Calculated properties

- HfTiSSe3 [C2/m], sheet, 2-layer slab: rVV10 electronic DOS in a window of about ±0.2 eV centered on the Fermi energy 0.140 states/eV per atom
- (110) PtCu4 surface [I4/mmm], 7.7 Å thin film: r²SCAN electronic DOS in a window of about ±0.2 eV centered on the Fermi energy 0.371 states/eV per atom
- (010) V5Cu surface [Cmmm], 12.0 Å thin film: HSE06 electronic DOS in a window of about ±0.2 eV centered on the Fermi energy 1.028 states/eV per atom
- TiIrAl2, (100) film, around 8 angstroms thick, outermost aluminum swapped out for silicon: GGA-PBEsol electronic DOS in a window of about ±0.2 eV centered on the Fermi energy 0.626 states/eV per atom
- (10-11) La4Ga2Al surface [R-3m], 4.4 Å thin film: HSE06 electronic DOS in a window of about ±0.2 eV centered on the Fermi energy 0.993 states/eV per atom
- AuSnBi [F-43m], (110) surface, 7.2 Å film: r²SCAN+SOC electronic DOS in a window of about ±0.2 eV centered on the Fermi energy 0.315 states/eV per atom
- Ti3TaC2N2 [R-3m]: HSE06 electronic DOS in a window of about ±0.2 eV centered on the Fermi energy 0.287 states/eV per atom
- (001) ZrInSn surface [Cmcm], 6.2 Å thin film: r²SCAN electronic DOS in a window of about ±0.2 eV centered on the Fermi energy 0.670 states/eV per atom
- HfZrCSb [P-3m1]: r²SCAN electronic DOS in a window of about ±0.2 eV centered on the Fermi energy 0.456 states/eV per atom
- (100) La3Pt3Ni surface [Imm2], 4.0 Å thin film: HSE06 electronic DOS in a window of about ±0.2 eV centered on the Fermi energy 0.711 states/eV per atom
- (11-20) BaLaPd2P2 surface [P-3m1], 8.4 Å thin film: HSE06 (remark: doubtful) electronic DOS in a window of about ±0.2 eV centered on the Fermi energy 0.417 states/eV per atom
- (001) Zr2ZnN surface [Cmcm], 4.4 Å thin film: r²SCAN electronic DOS in a window of about ±0.2 eV centered on the Fermi energy 0.622 states/eV per atom
- YAlSi2 [P-3m1], (10-11) surface, 10.1 Å film: HSE06 electronic DOS in a window of about ±0.2 eV centered on the Fermi energy 0.375 states/eV per atom
- VMo4Si3 [I4/mcm], (101) surface, 8.6 Å film: GGA-PBEsol electronic DOS in a window of about ±0.2 eV centered on the Fermi energy 0.842 states/eV per atom
- NiCu, (001) film, about 12 Å thick, with Ru for the outermost Cu: mBEEF electronic DOS in a window of about ±0.2 eV centered on the Fermi energy 0.716 states/eV per atom, spin polarization P close to the Fermi level -55.19 %, largest on-site spin moment 1.882 Bohr magnetons
- Sc3RhGa2 [P4/mmm]: r²SCAN electronic DOS in a window of about ±0.2 eV centered on the Fermi energy 0.470 states/eV per atom
- In3NAsSb [Cm]: r²SCAN electronic DOS in a window of about ±0.2 eV centered on the Fermi energy 0.101 states/eV per atom
- Co2WSi2 [I4/mmm]: r²SCAN+rVV10 electronic DOS in a window of about ±0.2 eV centered on the Fermi energy 0.653 states/eV per atom
- (100) Mg2PtAg3O6 surface [C2/m], 7.6 Å thin film: HSE06 electronic DOS in a window of about ±0.2 eV centered on the Fermi energy 0.279 states/eV per atom
- InSnSb [R3m], (11-20) surface, 4.2 Å film: HSE06 (remark: doubtful) electronic DOS in a window of about ±0.2 eV centered on the Fermi energy 0.355 states/eV per atom
- (0001) NiSnSb surface [R-3m], 21.1 Å thin film: rMS-RPBEl electronic DOS in a window of about ±0.2 eV centered on the Fermi energy 0.498 states/eV per atom
- (100) TiTa2NbC4 surface [I-4m2], 4.4 Å thin film: rev-vdW-DF2 (remark: doubtful) electronic DOS in a window of about ±0.2 eV centered on the Fermi energy 0.481 states/eV per atom
- (110) Mg4In3Ga surface [P4/mmm], 11.3 Å thin film: HSE12 (remark: doubtful) electronic DOS in a window of about ±0.2 eV centered on the Fermi energy 0.426 states/eV per atom
- Ti2HfMoC4 [C2/m], (010) surface, 7.7 Å film: r²SCAN electronic DOS in a window of about ±0.2 eV centered on the Fermi energy 0.363 states/eV per atom
- CrPd4Au4 [I4/mmm]: HSE06 (remark: not the ground state) electronic DOS in a window of about ±0.2 eV centered on the Fermi energy 0.371 states/eV per atom, spin polarization P close to the Fermi level 35.68 %, largest on-site spin moment 3.868 Bohr magnetons
- (110) Sc2IrCo surface [Fm-3m], 4.4 Å thin film: r²SCAN electronic DOS in a window of about ±0.2 eV centered on the Fermi energy 0.911 states/eV per atom, spin polarization P close to the Fermi level -40.26 %, largest on-site spin moment 1.543 Bohr magnetons
- LaFeSi3 [I4mm]: r²SCAN electronic DOS in a window of about ±0.2 eV centered on the Fermi energy 0.440 states/eV per atom
- AuBi2Sb [R-3m]: r²SCAN electronic DOS in a window of about ±0.2 eV centered on the Fermi energy 0.458 states/eV per atom, mean magnitude of the group velocity on the Fermi surface 12.21 10⁵ m/s
- (110) NiCuZnAl surface [F-43m], 4.1 Å thin film: vdW-DF3-opt1 electronic DOS in a window of about ±0.2 eV centered on the Fermi energy 0.585 states/eV per atom
- VNbCSn [P-6m2], (11-20) surface, 4.7 Å film: GGA-PBEsol electronic DOS in a window of about ±0.2 eV centered on the Fermi energy 0.621 states/eV per atom
- (100) ScRhAu2 surface [I4/mmm], 5.8 Å thin film: LDA (remark: doubtful) electronic DOS in a window of about ±0.2 eV centered on the Fermi energy 0.853 states/eV per atom
- (11-20) Zr4Sn2CN surface [P-3m1], 5.0 Å thin film: r²SCAN+rVV10+SOC electronic DOS in a window of about ±0.2 eV centered on the Fermi energy 0.620 states/eV per atom